DFT results

ordered In0.5Al0.5Te (space group R3m), (11-20) slab, d_slab = 10.1 Å; r²SCAN; electron affinity: 4.3 eV
antifluorite Mg2Ge (space group Fm-3m), P substituting for Mg, 1 in 16; PBEsol (remark: doubtful); net μ_spin per cell: 0.331 μ_B; maximum local spin moment: 0.067 μ_B
titanium tin nitride (Ti3Sn2N5) (space group C2/m), (100) slab, d_slab = 15.0 Å; r²SCAN (remark: doubtful: it includes the strain energy of another functional's geometry); γ_surf: -1.3 J/m2
barium iridium oxide (Ba2IrO6) (space group P63mc); LDA; density of states within about 0.4 eV of the Fermi energy: 0.597 states/eV per atom
CuZn2Al, (100) film, about 9 Å thick (on the ordered crystal's own axes), with Au for the outermost Al; HSE06; calculated VBM–CBM gap: 0.0 eV
lanthanum tin chloride (La5Sn3Cl) (space group P63/mcm); HSE06; density of states within about 0.4 eV of the Fermi energy: 0.622 states/eV per atom
Hf-Zr-Co compound Hf2ZrCo3 (space group P4/mmm), (110) slab, d_slab = 6.6 Å; HSE12s; calculated VBM–CBM gap: 0.0 eV
indium manganese zirconium sulfide (In2MnZr2S6) (space group C2/m), neutral zirconium vacancy, supercell size: 33 atoms; HSE06 (remark: not the ground state); calculated max. energy gap near E_F: 0.471 eV; calculated HOMO-LUMO energy gap ΔE_HL: 0.317 eV; net μ_spin per cell: 11 μ_B; maximum local spin moment: 4.479 μ_B
Nb-W-Mo compound Nb3WMo2 (space group Cmmm); r²SCAN; density of states within about 0.2 eV of the Fermi energy: 0.613 states/eV per atom
Fe-Pd-Pt-Ni compound Fe3PdPt3Ni2 (space group Cm); r²SCAN; average nearest-neighbor distance around Pt (CN = 12): 2.674 Å; average nearest-neighbor distance around Pd (CN = 12): 2.658 Å
lanthanum tin phosphide (La8Sn5P) (space group I-4), antimony incorporated on the tin sublattice (site 1 of 2), site fraction 1/10; HSE06; energy of substitution: -1.0 eV
francium iridium fluoride (Fr3IrF6) (space group Fm-3m), neutral francium vacancy (12-fold site), relative to the pure elements, supercell of 40 atoms; r2SCAN-L (remark: doubtful: it includes the strain energy of another functional's geometry); formation energy E_f: 2.9 eV
LaZrGe (space group P4/nmm), neutral Zr-on-La antisite, 24-atom cell, from the pure elements; SCAN+rVV10 (remark: doubtful: it includes the strain energy of another functional's geometry); formation energy E_f: 0.6 eV
Y8Ge5Te (space group I-4), bismuth incorporated on the germanium sublattice (site 1 of 2), site fraction 1/10; PBEsol; density of states within about 0.4 eV of the Fermi energy: 0.706 states/eV per atom
BaO6Br2 (space group C2/c), neutral barium vacancy, supercell size: 36 atoms; HSE06 (remark: doubtful: the moment doesn't fit the electron count, so bands are partly filled on this k-mesh); calculated max. energy gap near E_F: 5.284 eV; calculated HOMO-LUMO energy gap ΔE_HL: 0.000 eV; net μ_spin per cell: 1 μ_B; maximum local spin moment: 0.184 μ_B
hafnium zirconium vanadium sulfide (HfZrVS6) (space group P312); LDA; net magnetization: 0.1 μB/atom